Task: estimate the optB86b-vdW result for sliding parallel MoSi<sub>2</sub>N<sub>4</sub> bilayer, from AbBcBbA BcCaCcB to AbBcBbA CaAbAaC stacking (2 GPa pressure applied perpendicular to the layers, first letter is the lowest site, anion sites in capitals) (remark: the same calculation in r2SCAN+rVV10 missed its lab check).
Answer: shear domain wall thickness in the FK model 5.74 nm